First-principles data

When V5Se4 (I4/m) (no spin) is calculated with r²SCAN, the ρ is 6.61 g/cc, the E_coh per atom is 4.45 eV/atom and the DOS at the Fermi level is 0.726 per eV per atom.
We ran r2SCAN+U on Mn5Ti3O12 (P1) and found that its ρ is 4.71 g/cc and its energy above the convex hull of competing phases is 19 meV atom⁻¹.